Simulation summary

Within hybrid DFT (HSE06), lithium adatom on a free-standing trigonal-prismatic (2H) MoSe₂ monolayer (remark: such sites, shapes and spins missed their lab check) is found to have a total magnetic moment (spin only) in charge state +1 of 0.0 Bohr magnetons, a d(Li–Se) to the nearest neighbour at q = +1 of 2.51 Å, a vertical height of Li above the outermost atomic layer of the monolayer, charge state +1 of 1.59 Å, a q_Bader(Li), charge state +1 of 0.90 e, a total magnetic moment (spin only) in charge state 0 of 1 Bohr magnetons and a d(Li–Se) to the nearest neighbour at q = 0 of 2.45 Å.
Within hybrid DFT (HSE06), Ti on Zr's site in free-standing monolayer 1T-ZrS2 (remark: such sites, shapes and spins missed their lab check) is found to have a total magnetic moment (spin only) in charge state +2 of 0.0 Bohr magnetons, a d(Ti–S) to the nearest neighbour at q = +2 of 2.25 Å, a q_Bader(Ti), charge state +2 of 1.88 e, a total magnetic moment (spin only) in charge state 0 of 0.0 Bohr magnetons, a d(Ti–S) to the nearest neighbour at q = 0 of 2.45 Å and a q_Bader(Ti), charge state 0 of 1.96 e.
Within hybrid DFT (HSE06), interstitial H near the interface of amorphous HfO2 on amorphous In3GaZn2O8 (2.9 Å into the amorphous HfO2 from interface 2, bonded to 1 O at charge +1, bonded to 2 Hf + 1 Zn at charge -1) (remark: one site in one model) is found to have a net spin moment of the cell at charge +1 of 0.00 Bohr magnetons, a shortest bond length of the H atom, to O, charge state +1 of 0.981 Å and an intrinsic atomic orbital (IAO) partial charge of H in charge state +1 of 0.38 e.
Within hybrid DFT (HSE06), near-interface V_O in a HfO₂/SiO₂/Si(001) heterostructure (0.1 Å into the amorphous SiO2 from interface 1, the upper (001) face of Si against SiO2, at a site bonded to 2 Si) (remark: one site in one model) is found to have a net spin moment of the cell at charge -2 of 0.00 Bohr magnetons and a nearest Si–Si spacing across the vacancy for q = -2 of 3.98 Å.
an excess Na atom in a SiC:H dielectric with 42% H (charge +1, mean over cells) was studied in DFT (r2SCAN) (remark: the glass is a bond-switching model), where its net spin moment at the initial site of the migration path equals 0 Bohr magnetons, its d_min(Na–X), X = any atom, migration initial state equals 2.17 Å and its strain energy of the amorphous host at the initial state of the hop equals 0.16 eV.
Within hybrid DFT (HSE06), Al₂O₃/GaN(0001) interface with a nearby oxygen vacancy (0.8 Å into the amorphous Al2O3 from interface 1, the Ga face, (0001), of GaN against Al2O3, at a site bonded to 2 Al + 1 Ga) (remark: one site in one model) is found to have a net spin moment of the cell at charge 0 of 0.00 Bohr magnetons and a shortest distance between neighbouring atoms across the vacancy, Al-Ga, charge state 0 of 2.69 Å.
Bi substitutional at the S site of freestanding single-layer 2H-MoS₂ was studied in hybrid DFT (HSE06) (remark: such sites, shapes and spins missed their lab check), where its total magnetic moment (spin only) in charge state -1 equals 0.0 Bohr magnetons, its d(Bi–Mo) to the nearest neighbour at q = -1 equals 2.82 Å and its q_Bader(Bi), charge state -1 equals 0.25 e.
Within hybrid DFT (HSE06), extra H atom at an interstitial site near the amorphous Al₂O₃/amorphous In₃GaZn₂O₈ interface (2.1 Å into the amorphous In3GaZn2O8 from interface 1, bonded to 1 O at charge +1, bonded to 1 In + 1 Zn at charge -1) (remark: one site in one model) is found to have a net spin moment of the cell at charge +1 of 0.00 Bohr magnetons, a shortest bond length of the H atom, to O, charge state +1 of 0.972 Å and an intrinsic atomic orbital (IAO) partial charge of H in charge state +1 of 0.40 e.